Calculated properties

| compound | case | theory | remark | E(+1/0) − EV, with EV of Si [eV] | E(0/-1) − EV, with EV of Si [eV] |
|---|---|---|---|---|---|
| regular Si-Si bond with added Cl near the SiO2/Si(001) interface (model 3) | at a depth of 1.6 Å in the Si from interface 1 | HISS | one site in one model; the passivant doesn't stay bonded at the defect; the defect moves or rebonds away from this site; its depth differs with its charge; the same calculation in HSE06 missed its lab check | 0.36 | 1.11 |